compound; case; theory; remark; result
amorphous SiO2 (OH/Si = 1/6, modeled as Si36O75H6); reaction Si-OH + H2 → Si-H + H2O of one molecule with one Si-OH bond, at the bond with the lowest transition state found; rev-vdW-DF2 on r2SCAN+rVV10 geometries; "barely checked against measurements; the glass is a bond-switching model; probably about 0.2 eV too low, to judge by coupled cluster on molecules"; barrier height from the molecule's lowest-energy configuration adjacent to the bond 2.04 eV
a-Al2O3 (7.2 OH/nm²); reaction O-H* + Mo(NtBu)2(NMe2)2 → O-Mo(NtBu)(NHtBu)(NMe2)2* (Mo(NtBu)2(NMe2)2 = bis(tert-butylimido)bis(dimethylamido)molybdenum), 2.22 nm² cell; HSE06-D3(BJ)//r2SCAN+rVV10; "r2SCAN+rVV10 missed its lab check on barriers; a lower path may exist; a proton moves first, over the path's highest saddle; includes a surface proton's move; one patch of a glass that a learned potential made; the slab has a lower form"; barrier height measured from the adsorbed state 0.06 eV
Ge(100)-(2×1), with one Cl on each dimer atom; etch step (*Ge)2(*GeCl)GeCl → the surface without it + GeCl2(g) (GeCl2 leaving, with its neighbour's Cl), 1.28 nm² cell; RPBE//r2SCAN+rVV10; "r2SCAN+rVV10 missed its lab check on barriers; a lower path may exist; for the first to leave a perfect terrace; the products lie above the transition state; the saddle covers only part of the step"; "ΔE‡ 1.91 eV; largest cumulative energy rise from any state to a later one on the reaction and desorption pathway 1.91 eV"
amorphous SiO2 with 4.1 OH per nm²; etch step (*O)3Si(OH) + HF(g) + HF(g) → (*O)3SiF + HF(g) + H2O(g) (HF replacing OH, with a second HF as the proton's relay), at a site where one Si atom starts bonded to O at 1.60, O at 1.63, O at 1.64, O at 1.64 Å, 1.45 nm² cell; ωB97M-V//r2SCAN+rVV10 with a CCSD(T) cluster correction; "r2SCAN+rVV10 missed its lab check on barriers; one patch of a glass that a learned potential made; one site of one small amorphous model; the surface is metastable, as it has a lower form"; "barrier height measured from the adsorbed state 0.93 eV; E_TS − E_separated reactants -0.18 eV; reverse reaction barrier with the products still adsorbed 1.25 eV; largest cumulative energy rise from any state to a later one on the reaction and desorption pathway 1.15 eV"
clean (10-10)-oriented slab of wurtzite ZnO; ligand transfer O* + TiF4 → O-TiF3* + F*, which hands F to a top Zn atom (originally bonded to 3 O), 1.34 nm² cell; r2SCAN+rVV10; "not checked against measurements; a higher saddle may lie on the way; the ligand ends on another atom; the saddle may be that of another motion"; "barrier height measured from the adsorbed state 0.91 eV; E_TS − E_separated reactants -1.57 eV; E_a,rev 0.85 eV"
Cl-covered Si(001)-2×1, with one Ge atom just under the site; "reaction GeH4(g) + Cl* → H* + GeH3Cl(g) (exchange with a surface group; the two bonds swap partners) at a surface Si atom, 2.36 nm² cell"; RPBE//r2SCAN+rVV10; not checked against measurements; "ΔE‡ (from the adsorbed state) 2.08 eV; E_TS − E(separated reactants) 2.20 eV; reverse activation barrier measured from the adsorbed final state 1.15 eV; max(E_j − E_i) over all states i and later states j of the reaction path, including the desorbed state 2.20 eV"
β-Si3N4 (0001) surface with NH2 and NH densities of 6.0 and 6.0 nm⁻², respectively; "reaction N-Ta(NtBu)(NEt2)2* + NH3 → N-Ta(NtBu)(NH2)(NEt2)* + HNEt2 (co-reactant's ligand exchange; following N-H* + Ta(NtBu)(NEt2)3 → N-Ta(NtBu)(NEt2)2* + HNEt2; the grafted Ta is bonded to one NH of the surface), 1.50 nm² cell"; r2SCAN+rVV10; this method missed its lab check on barriers; "ΔE‡ (from the adsorbed state) 1.04 eV; E_TS − E(separated reactants) 0.46 eV; reverse activation barrier measured from the adsorbed final state 0.38 eV; max(E_j − E_i) over all states i and later states j of the reaction path, including the desorbed state 1.04 eV"
W(110) with a terrace F density of 8.0 per nm²; etch step *WOF2 + *F → WOF3(g) (the W is an adatom, and takes F from the terrace), 1.13 nm² cell; r2SCAN+rVV10; "not checked against measurements; a higher saddle may lie on the way; the saddle may be that of another motion"; "ΔE‡ 0.72 eV; reverse reaction barrier with the products still adsorbed 0.77 eV"
chlorinated monoclinic HfO2 (-111) slab, with terminal Cl at 2.3 per nm² and bridging Cl at 6.9 per nm²; etch step *HfCl3 + HF(g) → *HfCl3-F + H (on 1 O) (HF splitting its H-F bond), 1.31 nm² cell; RPBE//r2SCAN+rVV10; "not checked against measurements; includes the strain of a crowded layer"; "barrier height measured from the adsorbed state 1.43 eV; E_TS − E_separated reactants 1.37 eV; E_a,rev 0.40 eV"
Cl-covered Si(001)-2×1, with one P atom just under the site; "reaction SiH4(g) + Cl* → H* + SiH3Cl(g) (exchange with a surface group; the two bonds swap partners) at a surface Si atom, 2.36 nm² cell"; rev-vdW-DF2//r2SCAN+rVV10; not checked against measurements; "ΔE‡ (from the adsorbed state) 1.45 eV; E_TS − E(separated reactants) 1.32 eV; reverse activation barrier measured from the adsorbed final state 1.09 eV"
bare Cu(111); reaction HexSH → SH* + C6H13* (HexSH = hexanethiol), 0.88 nm² cell; r2SCAN+rVV10; "this method missed its lab check on barriers; crowded by its periodic images"; "barrier height measured from the adsorbed state 0.94 eV; energy of the transition state with respect to the separated reactants -0.45 eV"
Si(100)-(2×1), with one H on each dimer atom; "reaction Si-H* + Si2Cl6 → Si-Si(SiCl3)Cl2* + HCl (ligand exchange on a hydrogen-ended surface; SiCl3 = trichlorosilyl), 1.18 nm² cell"; ωB97M-V//r2SCAN+rVV10; not checked against measurements; "ΔE‡ (from the adsorbed state) 2.10 eV; E_TS − E(separated reactants) 1.46 eV; reverse activation barrier measured from the adsorbed final state 1.25 eV; max(E_j − E_i) over all states i and later states j of the reaction path, including the desorbed state 2.10 eV"
adsorbate-free Au(111); reaction MoO2Cl2 → MoO2Cl* + Cl* (dissociative adsorption), 1.16 nm² cell; rev-vdW-DF2//r2SCAN+rVV10; "r2SCAN+rVV10 missed its lab check on barriers; a higher saddle may lie on the way; the saddle covers only a later part of the step"; "ΔE‡ (from the adsorbed state) 0.39 eV; E_TS − E(separated reactants) -0.03 eV; reverse reaction barrier 0.06 eV; energetic span δE, max(E_j − E_i) with state j after state i 0.39 eV"
TiN(111), with a full layer of O in the places of the next N, and H on one O in three; reaction O-H* + Mo(NMe2)4 → O-Mo(NMe2)3* + HNMe2 (Mo(NMe2)4 = tetrakis(dimethylamido)molybdenum), 0.93 nm² cell; r2SCAN+rVV10; "this method missed its lab check on barriers; a lower, reacted state exists; from a constrained structure, not a true saddle"; barrier height measured from the adsorbed state 0.08 eV
4H-SiC(000-1), otherwise H-terminated; "reaction SiH3* → SiH2* + H* (decomposition of an adsorbed fragment; the group's H moves to a surface C atom that is two bonds from its site) at two neighbouring top atoms (C-SiH3 and bare C), 0.98 nm² cell"; HSE06-D3(BJ)//r2SCAN+rVV10; r2SCAN+rVV10 missed its lab check on barriers; "forward reaction barrier, E_a,fwd 0.66 eV; reverse reaction barrier 1.19 eV"
hydroxylated monoclinic ZrO2(-111) with 4.5 bridging OH nm⁻²; reaction O-H* + HfCp2Me2 → O-Hf(C5H5)2Me* + CH4 (HfCp2Me2 = bis(cyclopentadienyl)dimethylhafnium), 1.33 nm² cell; HSE06-D3(BJ)//r2SCAN+rVV10; "r2SCAN+rVV10 missed its lab check on barriers; includes a rearrangement of the surface"; barrier height measured from the adsorbed state 0.49 eV
Mo(110) with a terrace F density of 3.6 per nm²; etch step *MoO + *F → MoOF(g) (the Mo is an adatom, and takes F from the terrace), 1.12 nm² cell; r2SCAN+rVV10; not checked against measurements; "ΔE‡ 0.40 eV; reverse reaction barrier with the products still adsorbed 0.61 eV"
amorphous WO3 with 4.1 OH/nm² (model of the native oxide on W); reaction OH* + aniline → NHPh* + H2O, 1.46 nm² cell; rev-vdW-DF2//r2SCAN+rVV10; "r2SCAN+rVV10 missed its lab check on barriers; from a constrained structure, not a true saddle; one patch of a glass that a learned potential made"; "barrier height measured from the adsorbed state 1.71 eV; energy of the transition state with respect to the separated reactants 0.73 eV"
adsorbate-free MgO(100); ligand transfer O* + SOCl2 → O-SOCl* + Cl*, which hands Cl to a top Mg atom (originally bonded to 5 O), 1.41 nm² cell; HSE06-D3(BJ)//r2SCAN+rVV10; "not checked against measurements; a lower path may exist; its electronic state is in doubt; the ligand ends on another atom; the saddle may be that of another motion"; "barrier height measured from the adsorbed state 0.83 eV; E_TS − E_separated reactants 0.24 eV; reverse barrier (from the adsorbed state) 2.35 eV; highest overall barrier between any state and a later state on the energy profile 0.83 eV"
AlN(0001) surface terminated by NH2 on three quarters of the top Al and by NH3 on the remaining quarter; reaction N-H* + Ru(EtCp)(NC4H4) → N-Ru(NC4H4)* + EtCpH (Ru(EtCp)(NC4H4) = (ethylcyclopentadienyl)(pyrrolyl)ruthenium), 1.00 nm² cell; optB88-vdW//r2SCAN+rVV10; "r2SCAN+rVV10 missed its lab check on barriers; a higher saddle may lie on the way; a lower path may exist; crowded by its periodic images; the polar slab has an unscreened field"; "barrier height measured from the adsorbed state 2.46 eV; energy of the transition state with respect to the separated reactants 1.50 eV"
otherwise clean GaP(001)-2×4 with mixed dimers; "reaction H2(g) + CH3* → H* + CH4(g) (exchange with a surface group; the molecule's H atom bonds to the surface group's C atom, and the rest of the molecule stays on the surface) at a surface Ga atom, a neighbouring P bears H, 2.36 nm² cell"; r2SCAN+rVV10; not checked against measurements; "ΔE‡ (from the adsorbed state) 1.73 eV; E_TS − E(separated reactants) 1.68 eV; reverse activation barrier measured from the adsorbed final state 2.19 eV; max(E_j − E_i) over all states i and later states j of the reaction path, including the desorbed state 1.73 eV"
BPSG dielectric containing three boron and two phosphorus atoms per 14 silicon atoms (represented by Si28B6P4O75); reaction Si-O + H2O → Si-OH + H-O of one molecule with one Si-O bond, at one 1.61 Å bond picked as typical, with the attacked Si bonded to 4 O, and the leaving O to 2 Si at an angle of 144° to the bond; r2SCAN on r2SCAN+rVV10 geometries; "barely checked against measurements; the glass is a bond-switching model; other bonds change too; probably about 0.2 eV too low, to judge by coupled cluster on molecules; includes the molecule's move from another atom, where it may react more easily"; barrier height from the molecule's lowest-energy configuration adjacent to the bond 2.10 eV
ruthenium (0001) surface with an ordered (2×2) oxygen adlayer in hcp hollows at 1/4 monolayer coverage; reaction Hf(NMe2)4 → Hf(NMe2)3* + NMe2* (Hf(NMe2)4 = tetrakis(dimethylamido)hafnium), 1.01 nm² cell; rev-vdW-DF2//r2SCAN+rVV10; "r2SCAN+rVV10 missed its lab check on barriers; crowded by its periodic images; the saddle may be that of another motion"; "barrier height measured from the adsorbed state 0.36 eV; energy of the transition state with respect to the separated reactants -2.28 eV"
Cu2O(100) with 5.6 bridging OH per nm² (a model of copper's native oxide), carrying the product of O-H* + RuO4 → O-RuO3(OH)*; reaction RuO3(OH)* + H2 → (RuO3(OH)·H2)* (with its H-H bond parted), 1.43 nm² cell; r2SCAN+rVV10; "not checked against measurements; the precursor's own reaction is doubtful"; "barrier height measured from the adsorbed state 0.65 eV; energy of the transition state with respect to the separated reactants 0.55 eV; reaction energy before product desorption, relative to the separated reactants -2.27 eV"